Within PET-OMAD-S (machine-learned potential), A15 V₃Ir (remark: without LO-TO splitting) is found to have a highest zone-center phonon frequency of 314 cm-1.
YNiSb [No. 216] (under uniaxial strain of +3% in the [001] direction) was studied in PBEsol (remark: without LO-TO splitting), where its highest zone-center phonon frequency equals 201 cm-1.